Calculated properties

When AsSc3Te3 (P2_1/m) (T = 600 K) is calculated with r2SCAN+rVV10, the κ_ph is 2.2 W/mK, the phonon thermal conductivity of the isotopically pure crystal is 2.2 W/mK, the lattice thermal conductivity of a polycrystal with 100 nm grains is 1.6 W/mK, the lattice thermal diffusivity is 1.4 mm²/s, the isochoric volumetric heat capacity is 1.54 MJ/(m³ K) and the anharmonic linewidth/frequency (heat-capacity-weighted, %) is 2.6.

We ran r²SCAN on the barium palladium tin oxide Ba3PdSn2O9 (P-3m1) (T = 300 K) and found that its κ_ph is 2.7 W/mK, its phonon thermal conductivity of the isotopically pure crystal is 2.7 W/mK, its lattice thermal conductivity of a polycrystal with 100 nm grains is 2.4 W/mK, its lattice thermal diffusivity is 1.1 mm²/s, its isochoric volumetric heat capacity is 2.52 MJ/(m³ K) and its anharmonic linewidth/frequency (heat-capacity-weighted, %) is 5.1.

When the indium selenide InSe (C2/m) (T = 600 K) is calculated with r2SCAN+rVV10, the κ_ph is 1.6 W/mK, the phonon thermal conductivity of the isotopically pure crystal is 1.6 W/mK, the lattice thermal conductivity of a polycrystal with 100 nm grains is 1.3 W/mK, the lattice thermal diffusivity is 1.2 mm²/s, the isochoric volumetric heat capacity is 1.38 MJ/(m³ K) and the anharmonic linewidth/frequency (heat-capacity-weighted, %) is 5.7.

When ZnNi9O10 (P-1) (at 600 K) is calculated with r2SCAN+U, the phonon thermal conductivity along the a axis is 10 W/mK, the lattice thermal conductivity along the b axis is 9.9 W/mK and the κ_ph ∥ c is 8.8 W/mK.

We ran r²SCAN on Cu2FeSiS4 (Pmn21) (at 600 K) and found that its κ_ph is 2.8 W/mK, its phonon thermal conductivity of the isotopically pure crystal is 2.8 W/mK, its lattice thermal conductivity of a polycrystal with 100 nm grains is 1.7 W/mK, its lattice thermal diffusivity is 1.2 mm²/s, its isochoric volumetric heat capacity is 2.24 MJ/(m³ K) and its anharmonic linewidth/frequency (heat-capacity-weighted, %) is 5.1.

We ran r2SCAN+U on Ge2MgNiO6 (C2/c) (T = 600 K) and found that its phonon thermal conductivity along the a axis is 3.7 W/mK, its lattice thermal conductivity along the b axis is 3.1 W/mK and its κ_ph ∥ c is 4.9 W/mK.

When SrVO(PO4) (C2/c) (at 300 K) is calculated with r2SCAN+U, the phonon thermal conductivity along the a axis is 4.1 W/mK, the lattice thermal conductivity along the b axis is 3.4 W/mK and the κ_ph ∥ c is 3.8 W/mK.

We ran r²SCAN on ZnBeS2 (Cm) (at 600 K) and found that its κ_ph is 8.3 W/mK, its phonon thermal conductivity of the isotopically pure crystal is 8.5 W/mK, its lattice thermal conductivity of a polycrystal with 100 nm grains is 4.5 W/mK, its lattice thermal diffusivity is 3.6 mm²/s, its isochoric volumetric heat capacity is 2.33 MJ/(m³ K) and its anharmonic linewidth/frequency (heat-capacity-weighted, %) is 1.8.

We ran r2SCAN+rVV10 on the barium aluminum sulfide Ba3Al2S6 (C2/c) (T = 600 K) and found that its κ_ph is 0.63 W/mK, its phonon thermal conductivity of the isotopically pure crystal is 0.63 W/mK, its lattice thermal conductivity of a polycrystal with 100 nm grains is 0.56 W/mK, its lattice thermal diffusivity is 0.42 mm²/s, its isochoric volumetric heat capacity is 1.51 MJ/(m³ K) and its anharmonic linewidth/frequency (heat-capacity-weighted, %) is 6.2.

When the iron molybdenum oxide Fe2MoO4 (C2/m) (T = 600 K) is calculated with r2SCAN+U, the κ_ph is 8.6 W/mK, the phonon thermal conductivity of the isotopically pure crystal is 8.6 W/mK, the lattice thermal conductivity of a polycrystal with 100 nm grains is 5.7 W/mK, the lattice thermal diffusivity is 2.5 mm²/s, the isochoric volumetric heat capacity is 3.38 MJ/(m³ K) and the anharmonic linewidth/frequency (heat-capacity-weighted, %) is 2.6.

When CdI2-type I2V (T = 600 K) is calculated with r2SCAN+U+rVV10, the κ_ph is 3.5 W/mK, the phonon thermal conductivity of the isotopically pure crystal is 3.5 W/mK, the lattice thermal conductivity of a polycrystal with 100 nm grains is 2.8 W/mK, the lattice thermal diffusivity is 2.8 mm²/s, the isochoric volumetric heat capacity is 1.26 MJ/(m³ K) and the anharmonic linewidth/frequency (heat-capacity-weighted, %) is 2.5.

We ran r²SCAN on CaNO2Ta (Pmc2_1) (T = 300 K) and found that its phonon thermal conductivity along the a axis is 4.1 W/mK, its lattice thermal conductivity along the b axis is 3.4 W/mK and its κ_ph ∥ c is 4.2 W/mK.